Calculated properties

Calculations on WTiNaKN4 (space group I-4) with hybrid DFT (HSE06) yield a volume of 16 Å³ per atom.